First-principles data

According to HSEsol, antimony incorporated on the selenium sublattice (SbSe) in a sheet of Nb2WS4Se2 (site fraction 1/8) has a N(E) within ~0.4 eV of E_F of 0.325 states/eV per atom.

According to mBEEF, the Ru3PtAl4 (11-20) surface (R-3m) (d_slab = 10.5 Å) has a workfunction of 4.86 eV.

At the MACE-MPA-0 (machine-learned potential) level, a neutral Pd vacancy (13-fold site) in Pd4GaAl3 (R3) (32-atom cell, from the pure elements) shows a formation enthalpy of 2.16 eV.

According to r2SCAN, Ta2MnCuPt12 (I4/mmm) has a density ρ of 19.25 g/cm3, a mean nearest-neighbor separation of 2.755 Å, a lattice parameter a of 5.591 Å, a unit-cell parameter c of 15.57 Å, an average distance from Mn to its 12 nearest neighbors of 2.792 Å and an average distance from Cu to its 12 nearest neighbors of 2.785 Å.

According to optB88-vdW, the PtCu6 (10-11) surface (R-3m) (d_slab = 10.4 Å) has a workfunction of 4.76 eV.

According to r2SCAN, a neutral La interstitial in La4BiAsSe2 (P2/m) (32-atom cell) has a largest atomic shift in the host crystal of 0.523 Å.

According to r2SCAN, hafnium incorporated on the zirconium sublattice (HfZr) (8-fold site) in Zr5GaSn3 (P6_3/mcm) (site fraction 1/20) has an energy of substitution of 0.32 eV.

According to HSE06, the In6GaSn2 (100) surface (C2/m) (d_slab = 6.2 Å) (remark: doubtful) has a N(E) within ~0.2 eV of E_F of 0.353 states/eV per atom.

According to HSEsol, Sn3Ge4Si5 (P1) has a N(E) within ~0.4 eV of E_F of 0.044 states/eV per atom.

According to HSE06, the wolframite-type magnesium molybdate (001) surface (d_slab = 7.3 Å) has an EA of 4.21 eV.

At the PBEsol level, Ca2PdZn4Si3 (P-4m2) (remark: doubtful: it relaxed to a cell whose proportions differ from the given one's by over 8%) shows a N(E) within ~0.4 eV of E_F of 0.315 states/eV per atom.

At the SCAN level, a sheet of In2Ga2S3Se (Cm) (2 layers) (remark: doubtful) shows an ionization energy of 6.26 eV.

According to r2SCAN+SOC, the NbPt2Pd6 (001) surface (C2/m) (d_slab = 11.8 Å) has an E_surf of 1.64 J/m^2.

According to HSE06, a neutral Zr vacancy (site 3 of 6) in Zr2CN (P3m1) (36-atom cell) has a N(E) within ~0.4 eV of E_F of 0.174 states/eV per atom.

At the r2SCAN+rVV10 level, a neutral missing nickel atom (VNi) (site 2 of 5) in LaScNi10 (Pmmm) (24-atom simulation cell, with respect to the elemental phases) (remark: doubtful: it includes the strain energy of another functional's geometry) shows a formation enthalpy of 1.65 eV.

At the r2SCAN level, the SrIrSi (100) surface (P4/nmm) (d_slab = 10.2 Å) shows an E_surf of 1.19 J/m^2.

According to HISS+SOC, the ordered Cd0.8Zn0.2S0.8Se0.2 (010) surface (Imm2) (d_slab = 8.1 Å) has an ionization energy of 6.67 eV.

At the r2SCAN level, scandium incorporated on the zirconium sublattice (ScZr) in BZO (Imma) (site fraction 1/8) (remark: doubtful: the moment doesn't fit the electron count, so bands are partly filled on this k-mesh) shows a net spin magnetisation per cell of 0.748 μ_B and a maximum local spin moment of 0.073 μ_B.

At the rSCAN level, the Bi2Sb2Te3 (11-20) surface (R-3m) (d_slab = 8.7 Å) shows an ionization energy of 4.54 eV.

According to v2-sregTM, RhAsTe (P2_1/c) has a N(E) within ~0.4 eV of E_F of 0.134 states/eV per atom.

At the r2SCAN level, FeAs4 (C2/m) shows a calculated minimum direct band gap of 0.368 eV.

At the HSE06 level, a (110) slab of SnAu (approximately 15 Å thick) shows a workfunction of 4.29 eV.

According to PBEsol, the Y4CoAg (100) surface (C2/c) (d_slab = 8.1 Å) (remark: doubtful: the cells may differ in a second way, such as a distortion that only some of them made, so their differences needn't come from the stated change) has an E_surf of 1.14 J/m^2.

According to MACE-MPA-0+D3(BJ) (machine-learned potential), ordered GaTe0.375Se0.625 (P3m1) has a Hill-averaged shear modulus G_H of 18.91 GPa, a Hill Young's modulus E_H of 47.76 GPa, an elastic stiffness constant C11 of 75.83 GPa, an elastic stiffness constant C12 of 23.14 GPa, an elastic stiffness constant C13 of 15.69 GPa and an elastic stiffness constant C33 of 49.77 GPa.

According to r2SCAN, the Rh2AgSn4 (10-11) surface (R-3m) (d_slab = 10.9 Å) has an E_surf of 0.89 J/m^2.

According to r2SCAN+SOC, the ordered Ta0.875Nb0.125 (100) surface (I4/mmm) (d_slab = 4.6 Å) has a workfunction of 4.65 eV.

According to BEEF-vdW, germanium incorporated on the tin sublattice (GeSn) in La5AuSn2 (Pbam) (site fraction 1/8) (remark: doubtful: it includes the strain energy of another functional's geometry) has an energy of substitution of 0.08 eV.

At the PBEsol+SOC level, the (110) surface of LuFeNO (P4/mmm) (4.6 Å film) shows a workfunction of 2.98 eV.

According to r2SCAN+rVV10, Sc2Ir2O7 (Fd-3m) has a N(E) within ~0.4 eV of E_F of 0.475 states/eV per atom.

According to PBEsol, the W2IrPt (110) surface (P4/mmm) (d_slab = 9.6 Å) has an E_surf of 3.48 J/m^2.

At the MEAM (force field) level, MnFe3CoNi (P4mm) shows a K_0 of 178 GPa.

At the r2SCAN level, cadmium incorporated on the gallium sublattice (CdGa) in Ba5Ga2Al3Sn (P-6m2) (site fraction 1/6) shows an energy of substitution of 0.59 eV.